[transition-state theory on optB88-vdW//r²SCAN+rVV10 (no better than guessing on published processes)] clean cobalt (0001) versus OH-terminated amorphous HfO2 (6.7 OH/nm²), initial uptake of MoO2Cl2 after the inhibitor 3-hexyne (100 Pa; a layer with a one-molecule gap in each cell wherever it stays), at 10 Pa precursor (remark: r2SCAN+rVV10 missed its lab check on sticking probabilities; first steps on ideal surfaces, not a film's selectivity; one patch of a glass that a learned potential made; the limits are for a further step that takes 1 s or no time; this approach missed its lab check on selectivity; uptake on Co(0001) may be too high): lower bound on the base-10 logarithm of the uptake rate on Co(0001) relative to HfO2 at 550 °C = -2.9, upper limit of log10 of the uptake rate on Co(0001) over that on HfO2 at 550 °C = 0.1